First-principles data

AlN(10-10), with one NH2 on each top Al and one H on each top N, etch step *Al + *NH + HF(g) + NH3(g) → *Al-F + *NH-H + NH3(g) (HF splitting its H-F bond over Al and NH, with NH3 as the proton's relay), 0.93 nm² cell | r²SCAN+rVV10 | zero-point correction to the co-adsorption energy of both molecules before reaction: 0.15 eV